DFT results

When the point defect Va(Nb)^{0} (site 2 of 2) in K3TaNb2O9 in P4mm (30-site supercell, all Δμ = 0 relative to the elemental phases) is calculated with SevenNet-l3i5 (machine-learned potential), the formation energy is 15.93 eV.

We ran MACE-MPA-0 (machine-learned potential) on NaTaO3 in R3c and found that its highest zone-centre vibration of the computed cell is 928.5 cm⁻¹.

We ran PBE on LaYAl2O6 in P4/mmm and found that its density is 5.884 g/cm³, its mean distance to the nearest neighbour is 2.035 Å, its mean distance from La to its 12 nearest neighbours is 2.678 Å and its mean distance from Y to its 12 nearest neighbours is 2.644 Å.

We ran PBE0@PBE on a two-dimensional structure of Bi4SSe3Te2 in C2/m (N = 2 layers) and found that its electron affinity is 4.48 eV.

When Fe2TeSO8F2 in C2 is calculated with r2SCAN (remark: not the ground state), the volume is 12.7 Å³ per atom.

When the point defect N(i)^{0} in C11b WSi2 (supercell of 27 atoms) is calculated with PBE, the density of states within about 0.4 eV of the Fermi level is 0.155 states/eV per atom.

When rock salt CdTe (1 1 0) (thickness t = 10.7 Å) is calculated with PBE, the surface energy is 0.33 J/m².

We ran PBE+D3(BJ) on KLaSi2O6 in Pmn21 and found that its electron effective mass is 0.56 electron masses.

We ran PBEsol on a neutral Ti vacancy in ilmenite-type ZnTiO3 in R-3 (40-atom cell) and found that its net spin moment of the cell is 4 μB and its largest spin moment on one atom is 0.453 μB.

When the (11-20) surface of MgZn3O4 in R3m (6.5 Å film) is calculated with LDA (remark: doubtful: it includes the strain energy of another functional's geometry), the surface energy is 1.29 J/m².

We ran AM05 on the (110) surface of RuIrGeSi in P4mm (4.1 Å film) and found that its work function is 4.95 eV.

When SiC (10-10) in P63/mmc (thickness t = 10.0 Å) is calculated with non-SCC DFTB (tight binding), the surface energy is 1.43 J/m². In experiments on SiC (hexagonal, P63mc), the mean surface energy is 3 J/m².

We ran LDA on a two-dimensional structure of α-SnO (1L) and found that its electron affinity is 2.78 eV. In the lab, SnO (P4/nmm) shows an electron affinity of 3.8 eV (printed film about 4 nm thick, UPS).

We ran vdW-DF-C09 on Ta substituting for W in NbWSSe3 in P3m1 (1 in 4) (remark: doubtful) and found that its density of states within about 0.4 eV of the Fermi level is 0.488 states/eV per atom.

When ScSnGeSbSe5 in P3m1 is calculated with rVV10, the lattice constant a is 4.074 Å, the lattice constant c is 16.43 Å, the density is 5.296 g/cm³, the mean distance to the nearest neighbour is 2.818 Å and the mean distance from Se to its 3 nearest neighbours is 2.825 Å.

When the (111) surface of L12 Fe3Ga in Pm-3m (8.3 Å film) is calculated with PBE, the work function is 4.81 eV.